Computed values

Crystal, System, Method, Remark, "Change in apparent activation energy relative to the clean surface, both measured from the gas phase [eV]"
surface step RhCl(CO)₂* + B* → Rh(CO)₂* + BCl* on an Rh(211) slab carrying 10.3 preadsorbed B atoms per nm², surface cell area 1.07 nm², RPBE//rev-vdW-DF2, the surface itself rearranges; the clean surface was searched harder than the layer, 0.76